{"formula": "MnP-type tungsten monophosphide", "case": "Bi atom occupying a P lattice site (BiP), substitution level 1/16", "xc": "r²SCAN-L", "remark": "doubtful: it includes the strain energy of another functional's geometry", "substitution energy E_sub [eV]": 4.10}
{"formula": "ZrHf2S4Se2", "sg": "P1", "case": "Sb atom occupying a Zr lattice site (SbZr), substitution level 1/4", "xc": "HSE06+D3(BJ)", "substitution energy E_sub [eV]": 5.04}
{"formula": "Pt9YCa2", "sg": "C2/m", "case": "Hf atom occupying a Ca lattice site (HfCa), substitution level 1/6", "xc": "hybrid DFT (HSE06)", "substitution energy E_sub [eV]": 0.37}
{"formula": "In2Ag2Ba", "sg": "Cmme", "case": "Cs atom occupying a Ba lattice site (CsBa), substitution level 1/6", "xc": "hybrid DFT (HSE06)", "substitution energy E_sub [eV]": 1.86}
{"formula": "Cu3SbS4", "sg": "P-43m", "case": "Zn atom occupying a Cu lattice site (ZnCu), substitution level 1/12", "xc": "MACE-MPA-0 (machine-learned potential)", "substitution energy E_sub [eV]": -0.68}
{"formula": "Nb2Zr3CN4", "sg": "Cm", "case": "Ti atom occupying a Nb lattice site (TiNb) (next to 3 C and 3 N), substitution level 1/6", "xc": "DFT (r2SCAN)", "substitution energy E_sub [eV]": -1.04}
{"formula": "ZnMg5O6", "sg": "R32", "case": "In atom occupying a Zn lattice site (InZn), substitution level 1/4", "xc": "hybrid DFT (HSE06)", "remark": "doubtful: it includes the strain energy of another functional's geometry", "substitution energy E_sub [eV]": 2.45}
{"formula": "MgCd2Te3", "sg": "Cc", "case": "Pb substituting for Cd (site 2 of 2), 1 in 12", "xc": "hybrid DFT (HSE06)", "substitution energy E_sub [eV]": 0.98}